| crystal | symmetry | case | functional | remark | result |
|---|---|---|---|---|---|
| MgZn5S4Se2 | P3m1 | -1% biaxial strain in the (0001) plane | DD-PBE0 | - | computed band gap 2.97 eV |
| V3Te4 | P63/m | - | PBEsol | - | density of states within about 0.4 eV of the Fermi level 0.709 states/eV per atom; shear modulus (Hill average) 39.37 GPa; Young's modulus (Hill average) 98.12 GPa; elastic constant C11 97.65 GPa; elastic constant C12 39.05 GPa; elastic constant C13 48.75 GPa |
| tetragonal ZrTiPt2Cu2In2 | P-4m2 | - | MACE-MPA-0 (machine-learned potential) | - | volume 16.9 Å³ per atom |
| orthorhombic Pb4SnS3Se2 | Imm2 | (100) biaxial strain, ε = -2% | PBEsol | - | lowest optical phonon at the zone centre (negative if imaginary) -58.95 cm⁻¹ |
| BaMnSi | P4/nmm | - | r²SCAN+D3(BJ) | - | energy of formation -0.37 eV per atom |
| HgInPTe | R3m | - | SCAN | - | density of states within about 0.2 eV of the Fermi level 0.036 states/eV per atom |
| hexagonal LiVTe2 | P63/mmc | - | PET-OMat-S (machine-learned potential) | without LO-TO splitting | top optical phonon 282 cm⁻¹ |
| tetragonal W2RhAl | I4/mmm | - | vdW-DF-cx | - | density of states within about 0.2 eV of the Fermi level 0.607 states/eV per atom; mean Fermi velocity 5.172 10⁵ m/s |
| triclinic Ag2TlGaSSe3 | P1 | - | PBEsol | - | energy of formation -0.29 eV per atom |
| cubic trichromium silicide (Cr3Si) | Pm-3n | (001) biaxial strain, ε = -1.2% | HSE06 | - | density of states within about 0.2 eV of the Fermi level 0.491 states/eV per atom; energy relative to the unstrained cell 6.420 meV/atom; mean in-plane stress, positive in tension -8.097 GPa |
| orthorhombic Li2SnS3 | Imm2 | - | PBEsol | - | mean electron mass 0.33 electron masses |
| ScIrGa2 | Cmcm | - | r²SCAN | without LO-TO splitting | top optical phonon 232 cm⁻¹ |
| stannite-type CZTSe | - | (110) biaxial strain, ε = -1% | r²SCAN | - | energy relative to the unstrained cell 1.644 meV/atom; mean in-plane stress, positive in tension -1.161 GPa |
| monoclinic nickel diphosphide (NiP2) | P21/c | - | PBEsol | - | bulk modulus 135 GPa |
| GaAl2P2Sb | I-4m2 | - | LDA | - | computed band gap 0.94 eV |
| hexagonal HfNbP | P-62m | - | PBEsol | doubtful | resistivity at 300 K 158.9 μΩ cm |